LaRhAu2 [C2/c, No. 15] | r2SCAN meta-GGA | absorption of a small sphere in water (400 to 700 nm) 14 μm²/μm³ | absorption of a small sphere in water (700 to 1350 nm) 6.0 μm²/μm³
V3TeI4Cl3 [Cm, No. 8] | r2SCAN+U+rVV10 | net moment 0.55 μB/atom
C20H18B2N2O12 [P-1, No. 2] | r2SCAN+rVV10 | mean Bader basin volume (C) 9.4 Å³ | mean Bader basin volume (H) 3.8 Å³ | mean Bader basin volume (B) 1.9 Å³ | mean Bader basin volume (O) 16.7 Å³ | mean Bader basin volume (N) 12.6 Å³
PbPd2Pa2S6 [P-1, No. 2] | r2SCAN meta-GGA | mean Bader basin volume (Pb) 24.1 Å³ | mean Bader basin volume (Pd) 20.2 Å³ | mean Bader basin volume (Pa) 18.9 Å³ | mean Bader basin volume (S) 27.2 Å³